Calculated properties

| Crystal | Theory | Highest zone-centre vibration of the computed cell [cm⁻¹] |
|---|---|---|
| chalcopyrite magnesium silicon arsenide | r2SCAN | 393.0 |